First-principles data

rev-vdW-DF2//r²SCAN+rVV10 gives the reaction OH* + H2O2 → OOH* + H2O (surface group's replacement) on (0001) surface of α-Al2O3, hydroxylated with 15.3 bridging OH per nm² (slab area 1.37 nm² per cell) (remark: not checked against measurements; a lower path may exist; the path ends above the lowest product, and the step's own rise may be far lower; the product isn't quite the equation's) an overall energy barrier including desorption (largest rise from any state to a subsequent one) of 2.85 eV.

rev-vdW-DF2 gives diffusion of subsurface N toward the Mo(100) surface (5.0 at./nm² of adsorbed N (4 per simulation cell), weakest-bound atom migrating from the deeper (2.15–4.3 Å) to the shallower (≤ 2.15 Å) subsurface region, most stable site in each, others as surface spectators) (remark: not checked against measurements) an overall electronic energy barrier (w/o ZPVE) of 2.05 eV, a zero-point energy correction to the barrier of -0.02 eV and a pre-exponential factor k0 of the rate coefficient at 300 °C of 7.2e+12 s⁻¹.

r²SCAN+rVV10 gives the reaction Si-H* + Cu(hfac)2 → Si-Cu(hfac)* + Hhfac (ligand exchange on a hydrogen-ended surface) on Si(100)-2×1 with both atoms of every dimer capped by a single H (periodic surface cell, 1.18 nm²) (remark: not checked against measurements) an overall energy barrier including desorption (largest rise from any state to a later one) of 1.33 eV.

BEEF-vdW on rescaled rev-vdW-DF2 geometries predicts that fluorine ingress at the (0001) face of ruthenium (the most weakly bound atom of an adsorbed layer of 5.2 F atoms/nm² (3 per cell), with the others left on the surface, from its most stable site on the surface to that 2.15 to 4.3 Å deep) (remark: not checked against measurements; the saddle leads to a state with a displaced host atom; the saddle leads to a state with another adatom moved) has an overall electronic energy barrier (w/o ZPVE) of 7.52 eV.

r²SCAN+rVV10 gives the ligand transfer F* + AlCl(CH3)2 → Cl* + AlF(CH3)2, which hands Cl to a top Al atom (originally bonded to 5 F; already with 2 Cl in place of as many F) on α-AlF3(01-12) at its fivefold site (1.92 nm² cell) (remark: this method missed its lab check on barriers; a higher saddle may lie on the way; a lower path may exist; other bonds change too; the barrier may be largely the molecule's release from another site; the ligand ends on another atom) an overall barrier including desorption (largest rise from any state to a later one) of 2.83 eV.

r²SCAN+rVV10 predicts that the etch step *Zr + *OH + HF(g) + H2O(g) → *Zr-F + H2O(g) + H2O(g) (HF turning OH into H2O, with H2O as the proton's relay) on hydroxylated ZrO2(-111) (monoclinic) bearing 2.3 terminal OH/nm², 2.3 bridging OH/nm² and 2.3 H2O/nm² (supercell cross-section 1.33 nm²) (remark: not checked against measurements; a better way to the gas may need less; no saddle was found; the barrier from the intact adsorbed state is unknown) has an overall energy barrier (largest increase from any state to a subsequent one, including desorption) of 1.91 eV.

rev-vdW-DF2//r²SCAN+rVV10 gives the reaction O-H* + VOCl3 → O-VOCl2* + HCl (first ligand exchange) on hydroxylated m-HfO2(-111), OH_t = 2.3 nm⁻² and OH_br = 2.3 nm⁻² (t = terminal, br = bridging) (periodic surface cell, 1.31 nm²) (remark: r2SCAN+rVV10 missed its lab check on barriers; a lower path may exist; the path ends above the lowest product, and the step's own rise may be far lower; the products lie above the transition state; the saddle covers only part of the step; the saddle may be that of another motion) an overall energy barrier including desorption (largest rise from any state to a later one) of 0.57 eV.

BEEF-vdW on rescaled rev-vdW-DF2 geometries gives near-surface O diffusion into the Si-terminated ZrSi2(021) slab (a, b, c with c < a < b, 9.8 atoms of O per nm² adsorbed (6 per cell), weakest-bound atom's move from its most favourable surface site to its most favourable site at most 2.58 Å below the surface, the others remaining on the surface) (remark: not checked against measurements; magnetic, but relaxed without spin) an overall electronic energy barrier (w/o ZPVE) of 0.84 eV.

rev-vdW-DF2 predicts that O migration toward the interior of CoSi2 at its Co/Si-terminated (110) facet (most weakly bound O adatom at a coverage of 4.9 atoms/nm² (4 per cell), the rest remaining adsorbed, from its most stable surface site to its most stable subsurface site within 2.15 Å of the surface) (remark: not checked against measurements) has an overall electronic energy barrier (w/o ZPVE) of 2.73 eV, a zero-point energy correction to the barrier of -0.02 eV and a pre-exponential factor k0 of the rate coefficient at 300 °C of 5.3e+12 s⁻¹.

BEEF-vdW on rescaled rev-vdW-DF2 geometries gives near-surface H diffusion into the Si-terminated PtSi(011) slab (with b < a < c, the weakest-bound member of an adsorbed layer of H at 10.1 atoms/nm² (8 per cell), the others staying on the surface, from the most stable site in the first 2.37 Å beneath the surface to the most stable site 2.37–4.73 Å beneath it) (remark: not checked against measurements) an overall electronic energy barrier (w/o ZPVE) of 0.40 eV.

HSE06-D3(BJ)//r²SCAN+rVV10 with a ωB97M-V cluster correction predicts that the etch step (*O)SiF3 + H(g) → *O• + SiHF3(g) (H• breaking the last Si-O back bond, from the Si side; once the site has reacted with 1 HF) on α-quartz SiO2(0001) with 9.7 F per nm² (1.44 nm² cell) (remark: r2SCAN+rVV10 missed its lab check on barriers; a lower path may exist; semilocal DFT tends to lower or remove radicals' barriers) has an overall energy barrier (largest increase from any state to a subsequent one, including desorption) of 2.60 eV.

rev-vdW-DF2 predicts that inward diffusion of O at the stepped Ir(211) surface (the most weakly bound atom of an adsorbed layer of 5.5 O atoms/nm² (4 per cell), with the others left on the surface, from its most stable site up to 2.15 Å deep to that 2.15 to 4.3 Å deep) (remark: not checked against measurements) has an overall electronic energy barrier (w/o ZPVE) of 3.27 eV, a zero-point energy correction to the barrier of -0.03 eV and a pre-exponential factor k0 of the rate coefficient at 300 °C of 8.7e+12 s⁻¹.

HSE06-D3(BJ)//r²SCAN+rVV10 gives the etch step *OH + *OH → *O + H2O(g) (H2O forming from OH and a neighbouring OH; once the site has reacted with 2 HBr) on unpassivated hexagonal La2O3(0001) (supercell cross-section 1.20 nm²) (remark: not checked against measurements; a higher saddle may lie on the way; includes a rearrangement after desorption; the initial surface may have a lower form) an overall energy barrier (largest increase from any state to a subsequent one, including desorption) of 1.58 eV.

RPBE on rescaled rev-vdW-DF2 geometries gives hydrogen ingress at the (100) face of rhodium (most weakly bound H adatom at a coverage of 15.5 atoms/nm² (9 per cell), the rest remaining adsorbed, from its most stable surface site to its most stable subsurface site within 2.15 Å of the surface) (remark: not checked against measurements) an overall electronic energy barrier (w/o ZPVE) of 0.79 eV.

ωB97M-V//r²SCAN+rVV10 gives the reaction OH* + H2O2 → OOH* + H2O (surface group's replacement) on wurtzite-phase ZnO(0001) ALD starting surface with 5.6 bridging hydroxyls (OH) per nm² (periodic surface cell, 1.08 nm²) (remark: not checked against measurements; no saddle was found; the barrier from the intact adsorbed state is unknown; the polar slab has an unscreened field; the product isn't quite the equation's) an overall energy barrier including desorption (largest rise from any state to a later one) of 0.93 eV.

r²SCAN+rVV10 gives the ligand transfer F* + BCl3 → Cl* + BFCl2, which hands Cl to a top Al atom (originally bonded to 3 N and 3 F) on 3/4-ML F-covered AlN(0001) (ML = one F per top Al) (1.33 nm^2 surface supercell) (remark: this method missed its lab check on barriers; a higher saddle may lie on the way; a more strongly bound state lies off this path; the polar slab has an unscreened field) an overall barrier including desorption (largest rise from any state to a later one) of 1.83 eV.